DFT results

| formula | system | theory | remark | triplet energy relative to the quintet (without ZPE) [eV] |
|---|---|---|---|---|
| gaseous MnCp(CO)(OH2) | name: aqua(carbonyl)(cyclopentadienyl)manganese | B2GP-PLYP-D3(BJ)//ωB97X-D3(BJ) | a ground state's spin is unsure; spin-contaminated | 0.18 |